Simulation summary

- Sc10NS13 [Pm, no. 6], no spin: r2SCAN density 3.25 g/cm³, cohesive energy 5.60 eV/atom, states at Fermi level 0.116 per eV per atom
- Al2Fe3Th [Cmmm, no. 65]: r2SCAN density 7.58 g/cm³, energy above competing phases 32 meV/atom, cohesive energy 4.75 eV/atom, states at Fermi level 0.71 per eV per atom
- rock-salt PaC, no spin: r2SCAN density 12.27 g/cm³, cohesive energy 7.57 eV/atom, states at Fermi level 0.772 per eV per atom
- IrTi2Pb27O33 [P1, no. 1]: r²SCAN+rVV10 density 9.47 g/cm³, energy above competing phases 64 meV/atom, cohesive energy 4.51 eV/atom
- Cr2Na2O7 [P-1, no. 2]: r2SCAN density 2.78 g/cm³, energy above competing phases -15 meV/atom, cohesive energy 4.59 eV/atom; vs experiment: density = 2.52 g/cm³ (286 K), cohesive energy = 4730.6 kJ/mol (298 K)
- Mo2NiP [P21/m]: r2SCAN density 8.82 g/cm³, energy above competing phases 129 meV/atom, cohesive energy 5.13 eV/atom, states at Fermi level 0.61 per eV per atom
- IrTiO4 [Cmmm, no. 65]: r2SCAN density 7.94 g/cm³, energy above competing phases 72 meV/atom, cohesive energy 5.93 eV/atom, states at Fermi level 0.38 per eV per atom
- BiYOSe2 [P4/nmm, no. 129]: r²SCAN+D4 density 6.69 g/cm³, energy above competing phases 57 meV/atom
- MgPdZn2 [Fm-3m]: r²SCAN+rVV10 density 7.38 g/cm³, energy above competing phases 82 meV/atom, cohesive energy 2.77 eV/atom, states at Fermi level 0.26 per eV per atom
- Ga4Mg8Sr [I4/mmm, no. 139]: BEEF-vdW density 3.21 g/cm³, energy above competing phases 29 meV/atom, states at Fermi level 0.39 per eV per atom
- MnNa2O2 [C2/c, no. 15]: r2SCAN density 3.37 g/cm³, energy above competing phases 68 meV/atom, cohesive energy 3.85 eV/atom
- ZnAl2O4 spinel [Fd-3m]: r²SCAN+U density 4.62 g/cm³, energy above competing phases -66 meV/atom; vs experiment: density = 4.62 g/cm³ (gahnite, 298 K, specific gravity)
- Ti2VMo2 [I4/mmm]: r2SCAN density 7.22 g/cm³, energy above competing phases 74 meV/atom, cohesive energy 5.09 eV/atom, states at Fermi level 1.19 per eV per atom
- Zn2Mg5La [Immm, no. 71]: r2SCAN density 3.56 g/cm³, energy above competing phases 7 meV/atom, cohesive energy 2.10 eV/atom, states at Fermi level 0.41 per eV per atom
- Ga3Cu3Te4Se2 [C2, no. 5]: r2SCAN density 5.82 g/cm³, energy above competing phases 17 meV/atom, cohesive energy 3.26 eV/atom
- Zn4CdTe4S [Imm2, no. 44]: r²SCAN+rVV10 density 5.56 g/cm³, energy above competing phases 28 meV/atom, cohesive energy 2.71 eV/atom
- SnGa4O8 [C2/m, no. 12]: r²SCAN+rVV10 density 5.86 g/cm³, energy above competing phases 17 meV/atom, cohesive energy 5.04 eV/atom
- scheelite-type ZrGeO4: r²SCAN+rVV10 density 6.04 g/cm³, energy above competing phases -12 meV/atom, cohesive energy 6.42 eV/atom
- Ir3Ru4 [R-3m, no. 166]: r2SCAN density 16.87 g/cm³, energy above competing phases 32 meV/atom, cohesive energy 6.66 eV/atom, states at Fermi level 0.89 per eV per atom
- DyPr3O6 [R-3, no. 148]: r2SCAN density 6.64 g/cm³, energy above competing phases -3 meV/atom
- GaSrAsO [P63mc, no. 186]: r2SCAN density 4.97 g/cm³, energy above competing phases -87 meV/atom, cohesive energy 4.39 eV/atom
- CuPd2Mg [I4/mmm, no. 139]: r2SCAN density 8.80 g/cm³, energy above competing phases -11 meV/atom, cohesive energy 3.93 eV/atom, states at Fermi level 0.22 per eV per atom
- Be2Pt2Tb [P4/nmm, no. 129]: r2SCAN density 12.44 g/cm³, energy above competing phases -8 meV/atom, states at Fermi level 0.38 per eV per atom
- LiTiCoGe [F-43m]: r2SCAN density 6.39 g/cm³, energy above competing phases -7 meV/atom, cohesive energy 4.22 eV/atom